{"formula": "a-SiO2 (4.1 OH/nm²)", "case": "reaction [C5H13O2Si]* + Ru(PhEt)(Et-chd) → [C5H13O2Si]Ru(PhEt)* + Et-chd (Ru(PhEt)(Et-chd) = (1-ethyl-1,4-cyclohexadiene)(ethylbenzene)ruthenium) at a full inhibitor layer of trimethoxy(propyl)silane (bound by Si(nPr)(OMe)3 + H* → SiC5H13O2* + CH4O; 2.8 per nm²), less one molecule per cell,, in-plane cell area 1.45 nm², pressure of the gas 10 Pa", "xc": "transition-state theory on optB88-vdW//r2SCAN+rVV10", "remark": "not checked against measurements; from a constrained structure, not a true saddle; one patch of a glass that a learned potential made; the constraint may raise the top; the products lie above the transition state; the slab has a lower form; with estimated vibrations", "common logarithm of the forward reaction rate coefficient (per second, from the adsorbed state) at 250 °C": -17.4}